Within transition-state theory on rev-vdW-DF2//r2SCAN+rVV10, the reaction Ge2H6(g) → Ge2H5* + H* (dissociative adsorption) at two neighbouring top atoms (bare Si and bare Si) on otherwise hydrogen-terminated Si(111) surface (1.15 nm² supercell) (remark: r2SCAN+rVV10 missed its lab check on barriers) is found to have a log10(k/s⁻¹) from the adsorbed state at 1000 °C of 11.8.
Within transition-state theory on ωB97M-V//r2SCAN+rVV10, the reaction O-H* + O-HfI3* → (O)2HfI2* + HI (later ligand exchange; following O-H* + HfI4 → O-HfI3* + HI; the grafted Hf is bonded to one O and one OH of the surface) on OH-covered a-SiO<sub>2</sub> with 4.1 OH nm⁻² (1.45 nm² supercell) (remark: r2SCAN+rVV10 missed its lab check on barriers; one patch of a glass that a learned potential made; the products lie above the transition state) is found to have a decadic logarithm of the kinetic constant for passing over the barrier, k in s⁻¹, at 100 °C of 6.6, a decadic logarithm of the kinetic constant for passing over the barrier, k in s⁻¹, at 200 °C of 8.0, a decadic logarithm of the kinetic constant for passing over the barrier, k in s⁻¹, at 300 °C of 8.9 and a decadic logarithm of the kinetic constant for passing over the barrier, k in s⁻¹, at 400 °C of 9.5.
The reaction AsH3(g) → AsH2* + H* (dissociative adsorption; AsH2 goes to the Ge atom and H to the Si atom) at the two atoms of one dimer (bare Si and bare Ge) on clean Si<sub>0.5</sub>Ge<sub>0.5</sub>(001)-(2×1), coherently strained to the Si lattice constant (−2.0%) (2.36 nm² supercell) was studied in transition-state theory on RPBE//r2SCAN+rVV10 (remark: r2SCAN+rVV10 missed its lab check on barriers; a higher saddle may lie on the way; one random arrangement of the alloy; the adsorbed state is at another site), where its log10(k/s⁻¹) from the adsorbed state at 400 °C equals 5.8, its log10(k/s⁻¹) from the adsorbed state at 600 °C equals 7.6, its log10(k/s⁻¹) from the adsorbed state at 800 °C equals 8.6 and its log10(k/s⁻¹) from the adsorbed state at 1000 °C equals 9.4.
Within transition-state theory on rev-vdW-DF2//r2SCAN+rVV10, the reaction Ge-H* + AlMe3 → Ge-AlMe2* + CH4 (ligand exchange on a hydrogen-ended surface) on Ge(100)-(2×1), with one H on each dimer atom (1.28 nm² cell) (remark: not checked against measurements) is found to have a log10(k/s⁻¹) from the adsorbed state at 300 °C of 6.6 and a log10(k/s⁻¹) from the adsorbed state at 400 °C of 7.5.